Calculated properties

compound	system	functional	remark	net growth per cycle of iridium at a deposition temperature of 400 °C [atoms/nm²]
thermal Ir ALD on Ir(111) with [Ir(hfac)(CO)2] as precursor and O3 as co-reactant	doses: 10 Pa for 2 s then 100 Pa for 10 s, with 5 s purges, hfac: hexafluoroacetylacetonate	a mean-field microkinetic model on rev-vdW-DF2 (worse than guessing on published processes)	this model missed its lab check; the model has no sink for the precursor's carbon, so any that stays limits growth; saturation is unsure, as dense layers rebuild the surface; self-limited growth; the outcome rests on a by-product's vapour pressure, which is very unsure	1.6